Computed values

compound, case, method, remark, result
W(110) with 0.9 F/nm² on the terrace, "etch step *W + *F → WF(g) (the W is an adatom, and takes F from the terrace), 1.13 nm² supercell", r2SCAN+rVV10, not checked against measurements; a structure isn't fully relaxed, "reaction energy to the adsorbed products, before desorption 0.09 eV"
non-crystalline Si3N4 with areal densities of 4.3 F and 4.3 NH per square nanometre, "reaction Mo(CO)6 → Mo(CO)5* + CO, surface cell area 1.16 nm²", r2SCAN+rVV10, not checked against measurements; its edge-sharing tetrahedra may be unusually reactive; one patch of a glass that a learned potential made; the slab has a lower form, "energy of the adsorbed products relative to the separated reactants 0.10 eV; reaction energy to the fully separated products, referenced to the separated reactants 0.36 eV; desorption energy E_des of the gas-phase product 0.25 eV"
the reaction SiHOH* → SiOH* + H* on Mo(110), -, rev-vdW-DF2, not checked against measurements, ΔrE for separately adsorbed species -0.39 eV
"Si0.5Ge0.5(100)-(2×1), with one Cl on each dimer atom", "etch step (*Ge)(*Si)SiCl2 + Cl2(g) → (*Si)SiCl3 + *GeCl (Cl2 breaking the Si-Ge back bond; once the site has reacted with 1 Cl2), 1.22 nm² cell", HSE06-D3(BJ)//r2SCAN+rVV10, not checked against measurements; includes the strain of a crowded layer; one random arrangement of the alloy; other bonds change too, "reaction energy relative to the separated reactants, at the most favorable site found -2.15 eV"